{"compound": "B6As5Sb", "space_group": "Pm", "system": "-1% biaxial strain in the (100) plane", "method": "PET-OMat-S (machine-learned potential)", "energy relative to the unstrained cell [meV/atom]": 2.829, "mean in-plane stress, positive in tension [GPa]": -3.109}
{"compound": "tetragonal V₆ON₅", "space_group": "I4/mmm, no. 139", "method": "PBEsol", "energy of formation [eV per atom]": -0.95}
{"compound": "Ge3Se2S", "space_group": "Amm2", "system": "-1.6% biaxial strain in the (001) plane", "method": "rev-vdW-DF2", "density of states within about 0.2 eV of the Fermi level [states/eV per atom]": 0.084, "energy relative to the unstrained cell [meV/atom]": 3.150, "mean in-plane stress, positive in tension [GPa]": -1.322}
{"compound": "triclinic C₁₄H₁₄N₄O₄", "space_group": "P1̄, no. 2", "system": "(100) in-plane biaxial strain of +1.5%", "method": "HSE06+D3", "calculated band gap [eV]": 3.18}